First-principles data

Compound  Case  Method  Remark  Result
the transition state for diffusion of F into the Cu(100) surface  1.7 F atoms/nm², between its most stable site on the surface and that 2.15 to 4.3 Å deep  rev-vdW-DF2  the saddle leads to a state with a displaced host atom  lower transverse-mode frequency of fluorine in the rigid-lattice approximation 172 cm^-1; higher of the two F vibrational frequencies perpendicular to the path (host atoms fixed) 284 cm^-1
transition state for diffusion of F into the Al-terminated γ-TiAl(110) surface  indices of the four-atom cell, the most weakly bound atom of an adsorbed layer of 10.2 F atoms/nm² (7 per cell), with the others left on the surface, between its most stable site up to 2.15 Å deep and that 2.15 to 5 Å deep  rev-vdW-DF2  a whole plane shifted sideways, so it may depend on the slab's size  lower transverse-mode frequency of fluorine in the rigid-lattice approximation 202 cm^-1; higher of the two F vibrational frequencies perpendicular to the path (host atoms fixed) 480 cm^-1
F(ads) on the Pd (111) facet  F coverage 10.1 atoms/nm² (6 per cell), most weakly bound adatom at its most stable site, the rest staying adsorbed  rev-vdW-DF2  metastable, as a structure with a displaced host atom lies lower  F local vibrational mode (LVM) frequency, lowest of three, host frozen 52 cm^-1; F vibrational frequency (second highest of three modes, frozen lattice) 209 cm^-1; ν$_{max}$(F) (highest of 3 modes, fixed host) 341 cm^-1